Q: What does r2SCAN+rVV10 give for the etch step (*O)3Si(OCH3) + HF(g) + HF(g) → (*O)3SiF + CH3OH(g) + HF(g) (HF replacing OCH3, with a second HF as the proton's relay) on α-cristobalite SiO2(101) with 4.9 OCH3 per nm² (1.63 nm² cell) (remark: this method missed its lab check on barriers)?
A: The energy barrier from the adsorbed reactants to the transition state is 0.87 eV, the barrier height relative to the separated reactants is -0.18 eV, the reverse barrier height measured from the adsorbed product state is 1.27 eV and the ΔE_overall (maximum of later-state minus earlier-state energy, incl. desorption) is 1.16 eV.

Q: What does HSE06-D3(BJ)//r2SCAN+rVV10 with a CCSD(T) cluster correction give for the etch step (*Si)2GeCl2 + HCl(g) → (*Si)GeCl3 + *SiH (HCl breaking the Ge-Si back bond; once the site has reacted with 1 HCl) on Cl/Si₀.₅Ge₀.₅(100)-(2×1) at a coverage of one Cl on each dimer atom (at the Ge that starts bonded to Cl at 2.17, Cl at 2.19, Si at 2.41 and Si at 2.43 Å, whose 2.43 Å bond breaks, 1.22 nm² cell) (remark: r2SCAN+rVV10 missed its lab check on barriers; includes the strain of a crowded layer; one random arrangement of the alloy)?
A: The energy barrier from the adsorbed reactants to the transition state is 2.29 eV, the barrier height relative to the separated reactants is 2.11 eV, the reverse barrier height is 2.40 eV and the largest energy rise from any state to a later one on the reaction profile (overall barrier) is 2.29 eV.